We ran DFT-r2SCAN on Ni3Cu6Ag2Au2Al6 (I4/mmm) (face: (0 0 1)) and found that its minimum surface energy among terminations of the (001) plane is 0.99 J/m2 and its WF of the (001) termination with the lowest surface energy is 4.12 eV.
We ran r2SCAN+rVV10 on RuC (F-43m) (face: (0 0 1)) and found that its minimum surface energy among terminations of the (001) plane is 3.33 J/m2 and its WF of the (001) termination with the lowest surface energy is 5.50 eV.
We ran r2SCAN+rVV10 on hexagonal Ba2ZnSi3 (P6/mmm, hexagonal) (face: (0 0 1)) and found that its minimum surface energy among terminations of the (001) plane is 0.91 J/m2 and its WF of the (001) termination with the lowest surface energy is 3.05 eV.
When CuAu-ordered Ga2SbAs (P-4m2, tetragonal) is calculated with r2SCAN+rVV10, the minimum surface energy among terminations of the (001) plane is 0.94 J/m2.
When HgSnAs2 (P-4m2) (face: (0 0 1)) is calculated with r2SCAN+rVV10, the minimum surface energy among terminations of the (001) plane is 0.30 J/m2 and the WF of the (001) termination with the lowest surface energy is 4.43 eV.
We ran r2SCAN+rVV10 on tetragonal Ba2SeF2 (I4/mmm, tetragonal) (face: (0 0 1)) and found that its minimum surface energy among terminations of the (001) plane is 0.83 J/m2.
We ran r2SCAN+rVV10 on indium antimonide (face: (0 0 1)) and found that its minimum surface energy among terminations of the (001) plane is 0.67 J/m2.
We ran DFT-r2SCAN on Sr2Ta2O7 (Fd-3m) (face: (0 0 1)) and found that its minimum surface energy among terminations of the (001) plane is 1.09 J/m2.
We ran DFT-r2SCAN on hexagonal RuIr (P-6m2, hexagonal) (face: (0 0 1)) and found that its minimum surface energy among terminations of the (001) plane is 2.30 J/m2 and its WF of the (001) termination with the lowest surface energy is 5.46 eV.
When Hf2AlN MAX phase (P6_3/mmc, hexagonal) (face: (0 0 1)) is calculated with r2SCAN+rVV10, the minimum surface energy among terminations of the (001) plane is 2.29 J/m2 and the WF of the (001) termination with the lowest surface energy is 4.07 eV.
We ran DFT-r2SCAN on cubic La3Y2Al3O12 (Ia-3d, cubic) (face: (0 0 1)) and found that its minimum surface energy among terminations of the (001) plane is 1.25 J/m2.
We ran DFT-r2SCAN on tetragonal lithium phosphate (I-42m, tetragonal) (face: (0 0 1)) and found that its minimum surface energy among terminations of the (001) plane is 1.13 J/m2.
We ran DFT-r2SCAN on tetragonal LiTa3Os4 (I4/mmm, tetragonal) (face: (0 0 1)) and found that its minimum surface energy among terminations of the (001) plane is 2.14 J/m2 and its WF of the (001) termination with the lowest surface energy is 3.19 eV.